At the r2SCAN+rVV10 level, PH3 adsorbed on a free monolayer of MoSe2 (coverage 0.66 per nm², intact) shows a shortest nonbonded P···Se distance between adsorbate P and surface Se of 3.58 Å and a largest Δr(P–H) upon adsorption of 0.002 Å.